Computed values

harmonic transition-state theory on rev-vdW-DF2 run on AlH(CH3)2* dissociation to Al(CH3)2* and H* on the Al/Ni-terminated NiAl(110) surface at a preadsorbed PF3 coverage of 3.2 nm⁻², surface cell area 0.94 nm² (remark: this method missed its lab check on clean surfaces' barriers) finished: log10 k_f(200 °C) in s⁻¹ = 12.9, log10 k_f(300 °C) in s⁻¹ = 13.0, log10 k_f(400 °C) in s⁻¹ = 13.1, log10 of the reverse reaction rate per site in s⁻¹ at unit coverages and 300 °C = 11.6, decadic logarithm of the reactive sticking coefficient at 300 °C in the absence of blocking by the layer = 0.0
r2SCAN+rVV10 run on borosilicate glass with four B to 15 Si (modelled as Si30B8O72), reaction Si-O + H2 → Si-H + H-O of one molecule with one Si-O bond, mean over 3 typical bonds (remark: barely checked against measurements; the glass is a bond-switching model; probably about 0.2 eV too low, to judge by coupled cluster on molecules) finished: reaction barrier measured from the free molecule and the empty glass = 2.65 eV, ΔE‡ relative to the molecule's lowest minimum beside the bond = 2.68 eV
PBEsol on rescaled r2SCAN geometries run on excess oxygen atom in a-W2C, energetically most favourable site in one cell, with tungsten neighbours 2.08, 2.14, 2.14 and 2.15 Å away, ZPVE omitted (remark: not checked against measurements; a learned potential made the glass) finished: ΔE_sol per atom from triplet O2(g) at the lowest-energy site = -2.47 eV
r2SCAN run on initially clean amorphous InGaZnO4 in which O is replaced by 2 F, 0.9 per square nanometre, recoil ejection of GaF from the surface, kick along the outward normal to the group GaF as a whole with ligands that it shared with its neighbours, which has 3 Ga-O, 1 Ga-F and 1 F-In bonds to the surface and whose Ga lies 1.48 Å below the highest atom, 1.16 nm² cell at 0 K (remark: a learned potential made the glass; on a coarse k-mesh that may miss the band edges) finished: computed VBM–CBM gap of the slab before the recoil kick = 1.98 eV
HSE06 on r2SCAN geometries run on Si3Ge (space group P-4m2) in which Pb replaces 2.08% of the Si atoms (7.5×10²⁰ cm⁻³), long-range-ordered alloy, q = 0 dopant with periodic images, nearest neighbors 2 Si and 2 Ge, r2SCAN lattice of the undoped host, site point group mm2, no SOC (remark: not checked against measurements; another form is close in energy, and other methods may prefer it) finished: doped-to-undoped conduction band velocity ratio at the filling level for one electron per dopant, corrected for supercell band folding = 1, spectral weight of the unfolded conduction band at the level corresponding to one electron per dopant = 97 %, Pb-derived fraction of the conduction band (CB) at the nominal Fermi level for one electron per impurity = 2.5 %, wavefunction weight of the undoped conduction band on the replaced atom, at the nominal Fermi level for one electron per impurity atom = 1.5 %
r2SCAN-D4/SMD//B3LYP-D4 with 12 explicit outer waters run on the aqueous equilibrium [Ce(H3SiO4)2(H2O)6]⁺ ⇌ [Ce(H3SiO4)2(OH)(H2O)4] + H2O + H⁺, ligand, in any protonation state: silicate (remark: the same calculation in ωB97M-V/SMD missed its lab check; the method's mean absolute error on like measurements is 2.6 log units; Ce's f orbital was held fixed, which can move it by several kJ/mol) finished: −log₁₀ K_a (T = 25 °C) = 8.4
HSE06 ΔSCF on r2SCAN+rVV10 geometries run on OH-terminated α-cristobalite SiO2(101) bearing 4.9 single Si–OH groups per square nanometer, O atom (in C4H11HfO3; bonded to C and Hf; one of 2 alike) of the adsorbed product of the step O-Hf(OEt)3* + H2O → O-Hf(OH)(OEt)2* + EtOH (earlier: Hf(OEt)4 monomer binds at O-H and loses OEt as EtOH), surface concentration Γ = 0.61 nm⁻² (remark: not checked against measurements; the product may have lower forms) finished: core-level O 1s binding-energy shift (relative to O bonded to C and Hf in gaseous Hf(OEt)4, a mean over 4 such atoms) = 0.38 eV
r2SCAN on HSE06 geometries run on wurtzite AlN (P63mc), Sc on Al's site next to interstitial H, charge 0, spin 1/2, about Cs symmetry, nucleus: Al with 4 N at 1.88 to 1.90 Å, 3.95 Å from the atom with the most spin, mean of 2 alike (remark: this charge is never the stable one; the isotropic part lacks core polarization) finished: ²⁷Al Fermi contact coupling A_iso = 26.7 MHz, axial part b of the aluminum-27 hyperfine interaction (A∥ = A_iso + 2b) = 2.86 MHz
PBEsol on r2SCAN geometries run on Mo2C (Pbcn), dissolved Si, rich limits set by the pure elements or spontaneous vacancies, ignoring other compounds (remark: not checked against measurements) finished: Mo-rich equilibrium activation enthalpy of interstitial diffusion, with its most stable site as the zero of energy = 3.22 eV, C-rich equilibrium activation enthalpy of interstitial diffusion, with its most stable site as the zero of energy = 3.52 eV
r2SCAN run on Si2N2O, lattice O atom given an initial recoil energy, sinoite structure, axes c < b < a, PKA bonded to 2 Si, 200-atom supercell, 0 K, recoil about 3° off [100] and 18° from the nearest bond direction, impact parameter 0.5 Å to the Si atom 1.6 Å ahead, single trajectory at 35.7 eV PKA energy (remark: not checked against measurements) finished: E_stored (relaxed defect configuration) = 8.59 eV
r2SCAN ΔSCF run on sphalerite ZnSe, zinc-site scandium, charge +1, atom: Zn with 4 Se at 2.43 to 2.50 Å, 4.1 Å from the defect (remark: such values missed their lab check, which had only other elements) finished: Zn 2p core-electron binding energy shift (ΔCEBE) relative to the pristine lattice = 0.38 eV, initial-state component of the zinc 2p XPS chemical shift, referenced to the defect-free host = 0.40 eV, screening contribution to the Zn 2p binding-energy shift with respect to the pristine crystal = -0.02 eV
r2SCAN+rVV10//rev-vdW-DF2 run on N2H4 on MeCp-covered Ir(211) (MeCp coverage 1.6 nm⁻²), surface cell area 1.82 nm² (remark: the same calculation in rev-vdW-DF2 missed its lab check on clean surfaces) finished: adsorption energy, with more negative values meaning stronger binding = -1.89 eV
LAK on r2SCAN geometries run on BP (F-43m) with Si on 6.25% of the P sites (2.7×10²¹ cm⁻³), periodic array of neutral dopants, at the undoped r2SCAN lattice, no spin-orbit coupling (remark: not checked against measurements) finished: rms hole–impurity matrix element times supercell volume at momentum transfer 0.98 Å⁻¹, 0.48 eV from the band edge = 82 eV Å³
RPBE//rev-vdW-DF2 run on NO on Mo(110) with preadsorbed ethylbenzene (1.7 molecules/nm²), 1.75 nm² cell, PhEt: ethylbenzene (remark: the same calculation in rev-vdW-DF2 missed its lab check on clean surfaces; the search may have missed a lower arrangement of the layer) finished: adsorption energy, with more negative values meaning stronger binding = -2.96 eV
r2SCAN run on amorphous Ga-Zn oxide (Ga:Zn = 1:1), Ga atom (neighbours O at 1.81, 1.85 and 1.86 Å; H at 1.80 Å; nearest metal Zn at 2.86 Å; 1.65 Å from the defect) at an O vacancy holding one H (charge 0; as H on metal; the missing O was bonded to 2 Ga and 1 Zn; nearest metals Ga at 1.7 Å, Ga at 1.9 Å, Zn at 2.3 Å, Zn at 3.0 Å and Zn at 3.3 Å) (remark: a learned potential made the glass; it may ionize in a larger cell; this form is never the stable one in HSE06) finished: N_s↑ − N_s↓ in the atom's PAW sphere = 0.045 electrons, p-electron spin moment of the atom within its PAW sphere = 0.049 electrons, l = 2 spin population in the atom's PAW augmentation sphere = 0.011 electrons
HSE06 ΔSCF on r2SCAN+rVV10 geometries run on OH-terminated α-Al2O3(0001) with terminal and bridging OH densities of 5.1 and 5.1 nm⁻², respectively, surface Al atom (bonded to 3 O, and to Cl of the adsorbate; 1.7 Å below the adsorbate-free surface's top heavy atom) beside reacted SiMe3Cl (split into C3H9Si (on O) and Cl (on Al)), surface concentration Γ = 0.73 nm⁻² (remark: its lab check passed, but had no case like this; other products may be lower) finished: Al 2p3/2 CLS relative to the substrate component = 0.33 eV
harmonic transition-state theory on r2SCAN+rVV10//rev-vdW-DF2 run on the reaction CH3CH2CH2CH2* → CH3CH2CH2CH* + H* on Si-terminated HfSi(210) (axes b < c < a) (remark: the same calculation in rev-vdW-DF2 missed its lab check on barriers) finished: log10 k_f(200 °C) in s⁻¹ = 6.2, log10 k_f(300 °C) in s⁻¹ = 7.5, log10 k_f(400 °C) in s⁻¹ = 8.3, log10 of the reverse reaction rate per site in s⁻¹ at unit coverages and 300 °C = 3.2
r2SCAN ΔSCF on r2SCAN+rVV10 geometries run on clean (10-10) surface of GaN, surface Ga atom (bonded to 3 N, and to N of the adsorbate; level with the adsorbate-free surface's top heavy atom; Ga-N 1.92 to 1.96 Å, Ga-adsorbate N 1.96 Å) beside intact adsorbed Sn(NMe2)4, surface concentration Γ = 1.01 nm⁻² (remark: its lab check passed, but had no case like this) finished: Ga 2p3/2 CLS relative to the substrate component = 0.42 eV, initial-state part of BE(Ga 2p3/2) − BE(substrate Ga 2p3/2) = 0.35 eV, core-hole screening contribution to the Ga 2p3/2 BE shift relative to the substrate signal = 0.07 eV
LDA on r2SCAN+rVV10 geometries run on short-circuited capacitor of tetragonal P4mm PbZr0.5Ti0.5O3(001) with Ni-terminated NiAl(001) electrodes, 17 cation planes thick, ending in (Zr,Ti)O2, ordered alloy, CsCl-type NiAl strained to fit the film, abrupt single-domain model (remark: the same calculation in HSE06 missed its lab check; carriers spilled into the film in r2SCAN+rVV10, so barriers and fields reflect a pinned band edge, not the interface) finished: n-type Schottky barrier with polarisation pointing away from the interface = 1.03 eV, conduction-band offset from the electrode Fermi level (P toward the interface) = -0.19 eV, hole barrier height for polarization directed away from the interface = 1.33 eV, hole Schottky barrier height with polarization pointing toward the interface = 2.55 eV
DD-r2SCAN run on β-Si3N4 (P63/m), silicon-carbon pair (Si_{N}–C_{N}), most favourable atomic arrangement for each defect charge (remark: not checked against measurements) finished: lowest principal value of the force dipole tensor at defect charge q = 0 (positive when it dilates the crystal) = 8.6 eV, intermediate eigenvalue of the elastic dipole tensor in charge state 0 (positive for lattice expansion) = 40.5 eV, elastic dipole tensor, max. principal value (q = 0, > 0 for expansion) = 40.5 eV
r2SCAN ΔSCF on HSE06 geometries run on Al2O3 on InGa3Zn2O8 (both amorphous), added Sn atom (bonded to 5 O at 1.95 to 2.18 Å; 0.1 Å into the amorphous Al2O3 from the interface) at Sn on Ga's site with added H (charge +2; 0.6 Å into the amorphous InGa3Zn2O8 from the interface) in a stack (remark: atoms' shifts narrowly missed their lab check; one small model of the interface; includes a wider rearrangement of the stack; an unsure alignment) finished: core-level Sn 3d5/2 binding energy (on a scale that puts the mean O 1s line of the amorphous Al2O3 at 531 eV, calibrated to one measured line of each element) = 487.33 eV
rev-vdW-DF2 run on HBr on Al/Sc-terminated Al3Sc(111) with 8.6 preadsorbed Br atoms/nm², surface cell area 1.16 nm² finished: net Bader charge of the adsorbate = -0.02 e, work function change upon adsorption, ΔΦ = 0.22 eV, ω_max of the adsorbate (harmonic) = 2405 cm⁻¹
binary-encounter-Bethe (BEB) theory on G0W0 levels//ωB97X-D3(BJ) run on gaseous Rh(acac)(CO), name: (acetylacetonato)(carbonyl)rhodium (remark: not checked against measurements) finished: peak electron-impact total ionization cross section (TICS) = 26.2 Å², electron energy E_max at peak ionization cross section = 80 eV
ωB97X-D3(BJ) run on Rh(C2H4)2(acac) + GeH4 → RhH(C2H4)2(GeH3)(acac) (gas phase, oxidative addition), acac: acetylacetonate finished: first reactant's Hirshfeld charge on rhodium = 0.36 e, bond distance d(Ge–H) (reactant 2, reacting bond) = 1.53 Å, Mayer's bond order for the reacting germanium-hydrogen bond in the second-listed reactant = 0.96, q_Hirshfeld(Ge) in reactant 2 = 0.24 e
HISS run on zinc-blende SiGe (F-43m), oxygen-vacancy pair (O_{i}–V_{Si}), chemically ordered alloy, total spin moment of 0 μ_B in the 0 charge state and 1 μ_B in the -1 charge state (remark: the same atoms are lower as another defect; such values missed their lab check) finished: ΔE_rel at q = 0, initial geometry q = -1 = 0.14 eV, Huang–Rhys factor on the q = 0 potential energy surface, starting from the q = -1 structure = 10, effective mode energy in charge state 0, one-dimensional 0/-1 configuration coordinate = 14 meV, ΔE_rel at q = -1, initial geometry q = 0 = 0.15 eV, Huang–Rhys factor on the q = -1 potential energy surface, starting from the q = 0 structure = 10, effective mode energy in charge state -1, one-dimensional 0/-1 configuration coordinate = 14 meV
optB88-vdW//rev-vdW-DF2 run on surface reaction H2O(a) → OH(a) + H(a) on the Si termination of NiSi2(111) in the presence of 15.6 preadsorbed Si atoms per nm², surface cell area 1.15 nm² (remark: the same calculation in rev-vdW-DF2 missed its lab check on clean surfaces' barriers; the surface itself rearranges) finished: forward activation barrier from the adsorbed reactant = 0.29 eV, apparent activation energy relative to the gas-phase reactant = 0.08 eV
HSE06-D3(BJ)//r2SCAN+rVV10 run on LaCl3(10-10) slab, reaction La* + 3 Cl* + 3 HI(g) → La vacancy + LaI3(g) + 3 HCl(g) at a top La atom (originally bonded to 8 Cl), 1.96 nm² surface cell (remark: r2SCAN+rVV10 missed its lab check on which materials etch) finished: total reaction energy per atom removed = 5.06 eV
rev-vdW-DF2 run on adsorbed MeCpPtMe3 on an adsorbate-free Pd(111) surface, non-dissociative adsorption, θ = 0.95 nm⁻² (remark: the same calculation in r2SCAN+rVV10 missed its lab check) finished: E_ad (negative values indicate attraction to the surface) = -1.25 eV
r2SCAN run on amorphous indium-gallium oxide (3:1 In:Ga), In atom (with a share of the trapped electrons; neighbours O at 2.15, 2.17, 2.21 and 2.27 Å; nearest metal In at 3.02 Å; 1.74 Å from the defect) at an O vacancy holding one H (charge -1; as H on metal; the missing O was bonded to 4 In; nearest metals In at 1.7 Å, In at 2.3 Å, In at 2.4 Å, In at 2.7 Å and In at 3.2 Å) (remark: such values missed their lab check, which had only other elements; a learned potential made the glass; it may ionize in a larger cell; metals trap two of the electrons, and in HSE06 such forms are almost never as stable as charge +1) finished: ¹¹⁵In quadrupolar coupling constant C_Q = -223 MHz, quadrupole asymmetry parameter η = 0.64
PBE0-D3(BJ)//ωB97X-D3(BJ) run on reactant complex of the gas-phase protolysis Ir(acac)(cod) + (CH3)3CNH2 → Ir((CH3)3CNH)(cod) + Hacac, singlet; Hacac: acetylacetone (enol), acac: acetylacetonate, cod: 1,5-cyclooctadiene (remark: not checked against measurements) finished: enthalpy minus the summed enthalpies of the isolated reactants, all at 298 K = -21.5 kJ/mol
transition-state theory with Eckart tunneling on CCSD(T)//ωB97X-D3(BJ) run on bimolecular gas-phase exchange AlH(CH3)2 + SiCl(CH3)3 → AlH(CH3)Cl + Si(CH3)4 (remark: not checked against measurements) finished: log₁₀[k_∞(100 °C)/(cm³ molec⁻¹ s⁻¹)] = -29.2, log₁₀[k_∞(200 °C)/(cm³ molec⁻¹ s⁻¹)] = -26.3, log₁₀[k_∞(300 °C)/(cm³ molec⁻¹ s⁻¹)] = -24.4, log₁₀[k_∞(400 °C)/(cm³ molec⁻¹ s⁻¹)] = -23.0
HSE06 on r2SCAN geometries run on amorphous gallium-zinc oxide (5:1 Ga:Zn), Ga atom (bonded to 4 O; 3.03 Å from the defect) at interstitial H (charge +1; as a hydroxyl; nearest metals Ga at 2.4 Å, Ga at 2.5 Å, Ga at 2.9 Å, Ga at 3.0 Å and Ga at 3.0 Å) (remark: such values missed their lab check; a learned potential made the glass) finished: ⁷¹Ga C_Q = -25.8 MHz